| crystal | symmetry | system | theory | remark | result |
|---|---|---|---|---|---|
| Nb2HfCN2 | P-3m1, trigonal | neutral Nb vacancy, 24-atom cell | PBEsol | - | density of electronic states g(E) within roughly 0.4 eV on either side of the Fermi level 0.298 states/eV per atom |
| (110)-oriented ordered PbS0.5Se0.5 surface | P4/mmm, tetragonal | 6.0 Å film | MS2 | - | electron affinity χ 2.85 eV |
| ordered TiCl1.5Br1.5 | R3, rhombohedral | ultrathin sheet, 2 layers | PBE+D3(BJ) | - | cleavage energy 0.25 J m-2 |
| HfLi3Na5O6 | R3, rhombohedral | - | PBEsol | - | me* 0.46 m_e |
| Ga3PAs2 | P3m1, trigonal | neutral Ga antisite on the As site (site 1 of 2), under +0.5% of biaxial strain in the (0001) plane ({111} on the underlying cubic axes), 24-atom cell, from the pure elements | PET-OMat-S+D3(BJ) (machine-learned potential) | - | defect formation energy 1.92 eV |
| CsNa2BO3 | Pmmn | - | SevenNet-l3i5+D3(BJ) (machine-learned potential) | - | enthalpy of formation -2.04 eV/atom |
| Ti6SeS5 | P-6m2, hexagonal | - | PBEsol | doubtful: the average over energy may be far from the value at the Fermi level itself, and can even change the other way | density of electronic states g(E) within roughly 0.4 eV on either side of the Fermi level 0.566 states/eV per atom |
| InAl3N4 | Pm | neutral Al-on-In antisite, 32-atom cell, from the pure elements | PBE | - | defect formation energy -3.41 eV |